HfGeSi2O8 (P3m1) was studied in r2SCAN, where its cell length a equals 5.557 Å, its lattice parameter c equals 9.283 Å, its density equals 2.911 g cm⁻³, its mean nearest-neighbour (NN) spacing equals 1.653 Å, its minimum first-shell coordination distance d_min of O equals 1.601 Å and its longest O–neighbour distance in the first coordination sphere equals 1.942 Å. Within PBEsol, WRe3B8 (Imm2) (-1.2% biaxial strain in the (001) plane) is found to have a cell length a of 2.856 Å, a unit-cell edge length b of 14.87 Å, a lattice parameter c of 5.045 Å, a density of 12.85 g cm⁻³, a mean nearest-neighbour (NN) spacing of 1.932 Å and a minimum first-shell coordination distance d_min of Re of 2.188 Å. CuCo6 (R-3m) (+2% biaxial strain in the (0001) plane) was studied in PBEsol, where its cell length a equals 2.504 Å, its lattice parameter c equals 41.90 Å, its density equals 9.130 g cm⁻³, its mean nearest-neighbour (NN) spacing equals 2.433 Å, its minimum first-shell coordination distance d_min of Co equals 2.414 Å and its longest Co–neighbour distance in the first coordination sphere equals 2.526 Å. ZnMg2O3 (P-3m1) (+3% biaxial strain in the (0001) plane) was studied in PBEsol, where its cell length a equals 3.086 Å, its lattice parameter c equals 7.192 Å, its density equals 4.534 g cm⁻³, its mean nearest-neighbour (NN) spacing equals 2.139 Å, its minimum first-shell coordination distance d_min of Mg equals 2.131 Å and its longest Mg–neighbour distance in the first coordination sphere equals 2.149 Å.